Computed values

DFT-r2SCAN predicts that Ca3Hg3As2Sb (space group P-62m) has a mean atomic volume of 26 Å^3/atom.

rev-vdW-DF2 gives Ge3Bi2Se3Te3 (space group R3m) a density of electronic states g(E) within roughly 0.4 eV on either side of the Fermi level of 0.178 states/eV per atom.

DFT-r2SCAN predicts that Li5PSe (space group P4/mmm) has an isotropic shear modulus μ (Hill approximation) of 35.34 GPa, an aggregate Young's modulus Y (VRH) of 81.64 GPa, a C11 of 99.71 GPa, a C12 of -3.82 GPa and a C13 of 23.78 GPa.

DFT-PBEsol predicts that Hf3NiO (space group Cmcm) has a bulk elastic modulus of 180 GPa.

BLYP gives Ti5Rh4Pt (space group P4/mmm) a computed bandgap energy of 0.0 eV.

DFT-PBEsol gives delafossite YCuO2 (space group R-3m) (remark: doubtful) a mh* (harmonic average over directions) of 1.644 m_0.

DFT-r2SCAN predicts that W3Ti2Si2C7 (space group R3m) has a ΔEf of 0.1 eV atom⁻¹.

DFT-r2SCAN gives HfZrTi2As2 (space group Cmcm) a mean atomic volume of 17 Å^3/atom.

MEAM (force field) predicts that Cr3Fe (space group Cmcm) has a mean atomic volume of 12 Å^3/atom.

DFT-HSE06 gives Mg14Si5O24 (space group Pbam) (+2% biaxial strain in the (001) plane, other dimensions held) an average nearest-neighbor distance of 1.831 Å, a minimum distance from Mg to its nearest neighbors of 2.013 Å and a longest Mg–neighbour distance in the first coordination sphere of 2.304 Å.

MACE-MPA-0 (machine-learned potential) predicts that Pt2PdNiSi4 (space group Pm) has a bulk elastic modulus of 171 GPa.

DFT (LDA) gives TaNbSi2P2 (space group Pm) (on the lattice of TaNbAs2P2) (remark: doubtful: a control may not isolate what it is meant to, or may not be quite as described) a density of electronic states g(E) within roughly 0.4 eV on either side of the Fermi level of 0.470 states/eV per atom.